We ran DFT-r2SCAN on Sb4Si3O12 [I-43d, no. 220] and found that its density is 4.61 g/cm³, its energy above competing phases is 7 meV/atom and its cohesive energy is 5.20 eV/atom. We ran DFT-r2SCAN on Pd15Te4 [P213, no. 198] (without spin polarization) and found that its density is 11.09 g/cm³, its cohesive energy is 3.92 eV/atom and its states at Fermi level is 0.528 per eV per atom. We ran DFT-r2SCAN on MgAl2O4 [I41/amd] and found that its density is 3.61 g/cm³, its energy above competing phases is 43 meV/atom and its cohesive energy is 6.10 eV/atom. When MgAl2O4 (Fd-3m) is measured, the cohesive energy is 6.101 eV per atom. When MgAl2O4 (spinel, Fd-3m) is measured, the density is 3.58 g/cm³. When Li2TaGa [P4mm, no. 99] is calculated with DFT-r2SCAN, the density is 6.70 g/cm³, the cohesive energy is 3.48 eV/atom and the states at Fermi level is 0.277 per eV per atom. We ran r2SCAN+rVV10 on Li7BiS2 [Pnma] and found that its density is 3.18 g/cm³ and its cohesive energy is 3.14 eV/atom. When CoZr16Br31 [R3m, no. 160] is calculated with r2SCAN+rVV10, the density is 5.58 g/cm³, the energy above competing phases is 63 meV/atom and the cohesive energy is 4.47 eV/atom. We ran DFT-r2SCAN on CuIn15O24 [R-3, no. 148] and found that its density is 6.99 g/cm³, its energy above competing phases is 18 meV/atom and its cohesive energy is 4.46 eV/atom. When CsAg2PaTe2S2 [C2/m, no. 12] is calculated with DFT-r2SCAN, the density is 5.93 g/cm³, the energy above competing phases is 9 meV/atom and the cohesive energy is 3.96 eV/atom.